Computed values

## hexagonal ordered Hf₀.₅Zr₀.₅N (space group P6̄m2)
PET-OMat-S (machine-learned potential) results
lowest zone-centre optic mode frequency (negative when imaginary): 145.1 cm⁻¹

## trigonal ordered Ge₀.₃₇₅Si₀.₆₂₅ (space group P3m1)
PBE0 results
remark: doubtful: the step to a band edge, which was taken from another method's bands, may not hold here
calculated Eg (direct): 1.636 eV

## orthorhombic BaCoSO (space group Cmcm), +1.5% strain applied along the [010] axis
CHGNet 0.3.0 (machine-learned potential) results
mean atomic volume: 20 Å³/atom

## InAu3O2 (space group Pmma)
PBEsol results
remark: doubtful
ΔEf: 0.0 eV atom⁻¹

## tetragonal CuSn₂ZnO₄ (space group P4mm), at 2 GPa
rVV10 results
mean atomic volume: 15 Å³/atom

## hexagonal ordered Rb₀.₅Li₀.₅Se (space group P6₃/mmc), in the KLiSe₂ lattice
PBEsol results
⟨dNN⟩: 2.794 angstrom
average distance from the Rb site to its 6 nearest neighbors: 3.084 angstrom

## Si2GeSn (space group P-4m2), +1% biaxial strain in the (110) plane
LDA results
elastic strain energy: 1.822 meV per atom
half-trace of the in-plane stress tensor (compression negative): 1.245 GPa

## rhombohedral SrTiO₃ (space group R3m), in the BaTiO₃ lattice
PBEsol results
⟨dNN⟩: 2.034 angstrom
average distance from the Sr site to its 12 nearest neighbors: 2.838 angstrom